When the 189Os Mössbauer spectrum of LiVOsGe (space group F-43m) is calculated with r2SCAN, the isomer shift against a source of ¹⁸⁹Ir (Os) is -0.52 mm/s and the quadrupole coupling (Os) is 0.00 mm/s.

When Sr2YReO6 (space group P21/c) is calculated with r2SCAN, the mean Bader basin volume (Sr) is 16.6 Å³, the mean Bader basin volume (Y) is 11.9 Å³, the mean Bader basin volume (Re) is 10.2 Å³ and the mean Bader basin volume (O) is 13.9 Å³.